crystal & system & theory & remark & energy change on moving the solute from a substitutional site in bulk MoSi2 to the segregation site [eV] \\
\hline
Ti on the Si site at the coincidence interface between tetragonal MoSi2(110) and Ta-terminated TaN(0001) in the WC structure & substituting on the most open Si site, one solute atom per 0.71 nm², matched at 4:9 surface cells, rotated by 0.1°, TaN strained by 2.8% and 2.5% & r2SCAN meta-GGA & not checked against measurements; an idealized interface, with no sites tried inside the TaN & -0.97 \\